First-principles data

We ran r2SCAN+rVV10 on one HF molecule in densified glassy SiO2 (at one cell's lowest site, centred 2.82 Å from the nearest atom of the undisturbed glass, closest contact H to O 1.80 Å, at rest) (remark: the glass is a bond-switching model) and found that its net AIM charge on the molecule is -0.03 e, its guest molecule bond length is 0.947 angstrom, its maximum displacement magnitude among the glass matrix atoms is 0.17 angstrom and its energy cost of deforming the glass is 0.06 eV.
When one triplet O2 molecule in amorphous phase of Si4O5N2 (at one cell's bottleneck, in a ring of 8 Si, 3 N and 5 O atoms, centred 1.96 Å from the nearest atom of the undisturbed glass, closest contact O to O 2.42 Å, at the transition state) is calculated with r2SCAN+rVV10 (remark: a learned potential made the glass; the search can miss sites where the gas takes an electron or reacts), the net AIM charge on the molecule is -0.06 e, the spin moment on the molecule normalized to the free-molecule value is 0.98, the guest molecule bond length is 1.224 angstrom, the maximum displacement magnitude among the glass matrix atoms is 0.55 angstrom and the energy cost of deforming the glass is 0.38 eV.